Crystal, Space group, Functional, ΔEf [eV/atom]
RbBaTaSe4, P21/m, r²SCAN+rVV10, -1.53
Lu4Ni13C4, "Cmmm, orthorhombic", r2SCAN, -0.34
Cs2MnAlS4, Fddd, r²SCAN+rVV10, -1.34
Rb3(CO3)F, "R-3c, rhombohedral", r2SCAN, -2.12
Sc3Fe, Pnma, r2SCAN, 0.05
MgHf2N3, Pnma, r2SCAN, -1.77
Mg2MnWO6, "P21/c, monoclinic", r²SCAN+U, -2.50
BiRh3Te5, "P2/m, monoclinic", r2SCAN, -0.43
Ca2Pd, "P-62m, hexagonal", r2SCAN, -0.51
MgZr2Co3, "P4/mmm, tetragonal", r2SCAN, -0.17
K3U2TiS6, "C2/m, monoclinic", r2SCAN, -1.73
Rb3Cu2HgCl9, "P-3m1, trigonal", r²SCAN+rVV10, -1.43